First-principles data

rhombohedral Sr3ZnNiO6 [R-3c] by HSE06 → calculated least direct gap 3.19 eV, calculated band gap with spin-orbit coupling 3.15 eV
orthorhombic Sr2Rh2Zn [Immm] by r²SCAN → elastic constant (C44) 20.9 GPa, elastic constant (C55) 23.6 GPa, elastic constant (C66) 39.0 GPa
tetragonal La2RhPt3Zn4 [P-4m2] by r²SCAN → interband ε2 (0.5 eV) 51, interband ε2 (0.75 eV) 42, interband ε2 (1 eV) 43, interband ε2 (1.25 eV) 28, interband ε2 (1.5 eV) 23, interband ε2 (2 eV) 16
orthorhombic zirconium pyroarsenate [Pnnm] by HSE06 → calculated least direct gap 5.58 eV, calculated band gap with spin-orbit coupling 5.58 eV
monoclinic NiSn3F9 [Cc] by r²SCAN+U → sizes of spin moments (with spin-orbit coupling, Ni) 1.74 μB
tetragonal CaYGa2 [P4/mmm] by r²SCAN → interband ε2 (0.5 eV) 16, interband ε2 (0.75 eV) 23, interband ε2 (1 eV) 20, interband ε2 (1.25 eV) 20, interband ε2 (1.5 eV) 19, interband ε2 (2 eV) 29
monoclinic CsI4 [P21/c] by r²SCAN + spin-orbit coupling → valence spin splitting 0.00 meV, valence spin splitting coefficient α 0.00 eV Å, conduction spin splitting 0.00 meV, conduction spin splitting coefficient α 0.00 eV Å
tetragonal La4SiBi2 [I-42d] by r²SCAN+rVV10 → elastic constant (C11) 109 GPa, elastic constant (C12) 35.2 GPa, elastic constant (C13) 20.1 GPa, elastic constant (C33) 85.9 GPa, elastic constant (C44) 21.9 GPa, elastic constant (C66) 28.0 GPa
monoclinic Na2US3 [C2/m] by r²SCAN → site moments (U) 1.94 μB
monoclinic MnFe2 [C2/m] by r²SCAN → field gradient Vzz (Mn) -0.57 ×10²¹ V/m², field gradient's asymmetry (Mn) 0.95, quadrupole coupling size (Mn) 4.54 MHz, highest NQR line (Mn) 1.21 MHz
tetragonal FePdTeO6 [P42nm] by r²SCAN+U shifted to the HSE06 gap → onset of direct absorption at 10 per μm 1.48 eV, efficiency of an ideal solar cell 0.5 μm thick by direct absorption 30.6 %
monoclinic Y6CTe3Se2 [C2/m] by r²SCAN+rVV10 → interband ε2 (3 eV) 4.8, interband ε2 (5 eV) 9.5
trigonal LuMg2MnH8 [P-3m1] by r²SCAN shifted to the HSE06 gap → refractive index at 589 nm (across c) 2.45, refractive index at 589 nm (along c) 2.58
C12H12N2O2S2 [P-1] by HSE06 → calculated least direct gap 4.13 eV, calculated band gap with spin-orbit coupling 4.13 eV
tetragonal LaRhGe2Si [I4mm] by r²SCAN → interband ε2 (0.5 eV) 31, interband ε2 (0.75 eV) 28, interband ε2 (1 eV) 20, interband ε2 (1.25 eV) 25, interband ε2 (1.5 eV) 36, interband ε2 (2 eV) 22
rhombohedral GdBiO3 [R-3] by r²SCAN → electron effective mass 0.75 electron masses